DFT results

Ti5VC4 (C2/m) by r2SCAN meta-GGA → formation energy from the elements -0.76 eV atom⁻¹
HoTiSi (P4/nmm) by r2SCAN meta-GGA → intraband plasma frequency 2.87 eV, √⟨v_F²⟩ 4.02 ×10⁵ m/s, bulk resistivity × electron mean free path 24.8 ×10⁻¹⁶ Ω m², min. plasma freq. 1.78 eV, maximum plasma frequency 3.29 eV, ρ_0λ along the best axis 19.2 ×10⁻¹⁶ Ω m²
Hf2Nb2C3 (C2/m) by r2SCAN meta-GGA → zz component of the Hf electric-field-gradient tensor in its principal axis system 13.5 ×10²¹ V/m², η_Q(Hf) 0.11, absolute value of eQV_zz/h at the hafnium nucleus 1096 MHz, highest nuclear quadrupole resonance frequency of hafnium 235 MHz, zz component of the Nb electric-field-gradient tensor in its principal axis system -10.8 ×10²¹ V/m², η_Q(Nb) 0.36
Ca₂RuPt₃Si₄ (P4̄m2) by r2SCAN meta-GGA → hyperbolic window width 0.00 eV, absorptive part ε_2 of the interband dielectric function averaged from 800 to 2500 nm 33
Sc₂PtAl₃ (P6₃/mmc) by r2SCAN meta-GGA → calculated energy band gap 0.00 eV
CrVS₃ (P2₁/m) by r2SCAN meta-GGA → stiffness matrix element C44 55.8 GPa, stiffness matrix element C55 41.6 GPa, stiffness matrix element C66 46.8 GPa, stiffness matrix element C15 -2.9 GPa, stiffness matrix element C25 6.7 GPa, stiffness matrix element C35 19.1 GPa
CaRhIrGa₂ (I4̄m2) by r2SCAN meta-GGA (remark: metallic, and in good metals electrons carry most of the heat) → B/G ratio 2.47, longitudinal sound velocity 4.39 km s⁻¹, shear wave velocity 2.25 km s⁻¹, average acoustic velocity 2.52 km s⁻¹, Θ_D 286 K, minimum lattice thermal conductivity 0.72 W m-1 K-1
Ca₃Cu₃Ge (C2/m) by r2SCAN meta-GGA → volume-specific absorption cross-section σ_abs/V of a small sphere in H₂O (400–700 nm) 29 μm²/μm³, volume-specific absorption cross-section σ_abs/V of a small sphere in H₂O (700–1350 nm) 6.7 μm²/μm³
Zr₁₂AgZn₃ (P4/mmm) by r2SCAN meta-GGA → V/N 20.7 Å³ per atom
Mn₂Ni (I4₁/amd) by r2SCAN meta-GGA → zz component of the Ni electric-field-gradient tensor in its principal axis system 1.16 ×10²¹ V/m², η_Q(Ni) 0.73, absolute value of eQV_zz/h at the nickel nucleus 4.56 MHz, highest nuclear quadrupole resonance frequency of nickel 2.48 MHz
LuNiGe₃ (Cmmm) by r2SCAN meta-GGA → ε_2^inter(3 eV) 16, ε_2^inter(5 eV) 12
BaF₃ (Pmmn) by r2SCAN meta-GGA → zz component of the Ba electric-field-gradient tensor in its principal axis system 3.39 ×10²¹ V/m², η_Q(Ba) 0.12, absolute value of eQV_zz/h at the barium nucleus 19.3 MHz, highest nuclear quadrupole resonance frequency of barium 9.69 MHz
C₇H₁₀N₂O₂ (P1̄) by r²SCAN+rVV10 → nearest-neighbour bond length d(C–H) 1.08 Å, nearest-neighbour bond length d(C–O) 1.23 Å, nearest-neighbour C–C distance 1.36 Å, nearest-neighbour bond length d(C–N) 1.37 Å
C₈H₁₂N₂O₂ (P2₁/c) by r²SCAN+rVV10 → electron mass 22° off the [101] direction 20 m_e, effective mass of electrons along the crystallographic b axis 24 m_e, electron mass 28° off the [101̄] direction 38 m_e
Y₆Mg₂₃ (Fm3̄m) by r2SCAN meta-GGA → electronic density of states at the Fermi level N(E_F) 0.59 per eV per atom
YZrRu₄ (F4̄3m) by r2SCAN meta-GGA → formation energy from the elements -0.32 eV atom⁻¹